At the HSE06 hybrid DFT level, C12H16N4NiO4S [C2/c, monoclinic] shows a calculated VBM–CBM gap of 4.71 eV.

According to HSE06 hybrid DFT, half-Heusler TbNiSb [F-43m, cubic] (remark: 4f levels left out) has a calculated VBM–CBM gap of 0.47 eV.

According to HSE06 hybrid DFT, RuTa3Se8 [Imm2, orthorhombic] has a calculated VBM–CBM gap of 0.00 eV.

According to HSE06 hybrid DFT, Rb2Cu2HgCl6 [C2/m, monoclinic] has a calculated VBM–CBM gap of 1.54 eV.

According to HSE06 hybrid DFT, K3IF8 [I4/mmm, tetragonal] has a calculated VBM–CBM gap of 5.50 eV.

At the HSE06 hybrid DFT level, Mn2ThO6 [C2/m, monoclinic] shows a calculated VBM–CBM gap of 2.20 eV.

At the HSE06 hybrid DFT level, TlPuO(AsO4) [C2/c, monoclinic] shows a calculated VBM–CBM gap of 2.76 eV.

At the HSE06 hybrid DFT level, Ca5Pb9MnSi9O33 [P-6, hexagonal] shows a calculated VBM–CBM gap of 3.51 eV.

According to HSE06 hybrid DFT, TlHg6Se4Br5 [I4/m, tetragonal] has a calculated VBM–CBM gap of 2.61 eV.

At the HSE06 hybrid DFT level, Ba3U4N9 [R-3m, rhombohedral] shows a calculated VBM–CBM gap of 0.93 eV.

According to r2SCAN meta-GGA, NaFeAlH6 [P312, trigonal] has a calculated VBM–CBM gap of 1.71 eV.

According to HSE06 hybrid DFT, LiSr2NH2 [Pnma, orthorhombic] has a calculated VBM–CBM gap of 2.37 eV.

At the r2SCAN meta-GGA level, La4PdIn12 [Im-3m, cubic] shows a calculated VBM–CBM gap of 0.00 eV.

According to HSE06 hybrid DFT, Y2S6O21 [P-1] has a calculated VBM–CBM gap of 7.39 eV.

At the HSE06 hybrid DFT level, NiPt2Se4 [Fd-3m, cubic] shows a calculated VBM–CBM gap of 0.00 eV.

According to r2SCAN meta-GGA, Fe3PdPt12 [P4/mmm, tetragonal] has a calculated VBM–CBM gap of 0.00 eV.